Computed values

| crystal | space group | system | theory | remark | result |
|---|---|---|---|---|---|
| Mg₂CdHgTe₄ | No. 156 | -2% biaxial strain in the (0001) plane | DFT (r2SCAN) | - | computed smallest direct gap 1.012 eV |
| Ge₂SiC | No. 156 | - | DFT-PBEsol | - | volume 16.3 Å³ per atom |
| TaNbMo2 | C2/m | - | DFT-PBEsol | - | volume 16.3 Å³ per atom |
| Ca₂AuAg | No. 123 | - | PET-OMAD-S (machine-learned potential) | - | volume 23.3 Å³ per atom |
| Mg6ZrS8 | Fm-3m | - | PET-OMAD-S+D3(BJ) (machine-learned potential) | - | longitudinal speed of sound in a polycrystal 6.944 km/s; transverse speed of sound in a polycrystal 4.147 km/s; elastic Debye temperature 523.6 K |
| CsMgSb | No. 129 | - | DFT-PBEsol | - | lowest optical phonon at the zone centre (negative if imaginary) 52.22 cm⁻¹ |
| diamond-cubic Ge | - | - | r2SCAN-L | - | computed band gap 0.00 eV |
| CsRbSb₂F₈ | No. 5 | - | DFT-PBEsol | - | electron effective mass 1.60 electron masses |
| Na₂YBiTeSe₃ | No. 6 | - | hybrid DFT (HSE06) | - | highest zone-centre vibration of the computed cell 194.7 cm⁻¹; energy of mixing from Na2YBiSe4 and Na2YBiTe4 in the P2/m structure 5.636 meV/atom |
| TaP₂ | No. 2 | - | DFT-PBEsol | - | elastic Debye temperature 492.4 K |
| MgHgZnCdTe₄ | No. 8 | -3% biaxial strain in the (010) plane | hybrid DFT (HSE06) | without LO-TO splitting | highest zone-center phonon 259 cm⁻¹ |
| ZrPd₂Au | No. 139 | at 5 GPa | DFT-PBEsol | - | density of states within about 0.2 eV of the Fermi level 0.318 states/eV per atom; mean Fermi velocity 5.995 10⁵ m/s |
| NbIrCo | No. 194 | +3.6% uniaxial strain along [11-20] | DFT (r2SCAN) | - | density of states within about 0.2 eV of the Fermi level 0.758 states/eV per atom; energy relative to the unstrained cell 18.95 meV/atom; uniaxial stress, positive in tension 12.00 GPa |
| Rb₃Na₂I₅ | No. 71 | - | DFT-PBEsol | - | mean electronic relative permittivity 3.234; long-wavelength refractive index (mean over directions) 1.798 |
| GeSn₂ | No. 156 | +1.5% uniaxial strain along [0001] | SevenNet-0 (machine-learned potential) | - | volume 32.5 Å³ per atom |
| SrLa | No. 164 | on the lattice of CaLa | LDA (VWN) | - | density of states within about 0.2 eV of the Fermi level 1.394 states/eV per atom |
| PdAu | No. 12 | - | PBEsol+DMFT | - | largest lasting moment of a d shell in the paramagnet 0.033 μB; largest instantaneous moment of a d shell 0.640 μB; mass enhancement of the quasiparticles 1.056 |
| LuMo₅ | No. 123 | - | hybrid DFT (HSE06) | - | lowest optical phonon at the zone centre (negative if imaginary) 60.98 cm⁻¹ |
| ScGaO₃ | No. 54 | - | DFT-PBEsol | - | static dielectric constant 22.1 |
| Lu3Bi2SbO6 | C2/m | - | optPBE-vdW | - | formation energy -2.56 eV per atom |
| FrCsAg₂Te₂ | No. 164 | - | r2SCANh | - | computed smallest direct gap 1.402 eV |
| Y₂O₂ClI | No. 99 | on the lattice of La2O2ClI | HSE12s | - | computed band gap 4.38 eV |
| MgCdGe4 | P2/m | - | MACE-MPA-0 (machine-learned potential) | - | volume 22.0 Å³ per atom |
| CsIBr₆ | No. 166 | - | DFT (r2SCAN) | - | volume 38.2 Å³ per atom |
| K₄SiGeAs₄ | No. 23 | - | hybrid DFT (HSE06) | - | computed band gap 1.55 eV |
| AlB2-type ZrB₂ | - | - | DFT (r2SCAN) | - | lowest optical phonon at the zone centre (negative if imaginary) 453.8 cm⁻¹ |
| BeCd₂S₂Se | No. 119 | - | DFT-PBEsol | - | volume 21.8 Å³ per atom |
| ZrTiSi | No. 139 | - | MACE-MPA-0 (machine-learned potential) | - | bulk modulus 132 GPa |
| lithium niobite (LiNbO₂) | - | -3% uniaxial strain along [11-20] | AM05 | - | computed band gap 1.44 eV |
| CaPtPb2O6 | Cmmm | +4.5% uniaxial strain along [100], other dimensions held | MACE-MPA-0 (machine-learned potential) | - | energy relative to the unstrained cell 15.87 meV/atom; uniaxial stress, positive in tension 7.383 GPa |
| InGa₃Al₂P₆ | No. 156 | - | PET-OMat-S (machine-learned potential) | - | bulk modulus 74 GPa |
| Ga₄SiO₈ | No. 12 | +1.5% biaxial strain in the (001) plane | DFT-PBEsol | without LO-TO splitting | highest zone-center phonon 839 cm⁻¹ |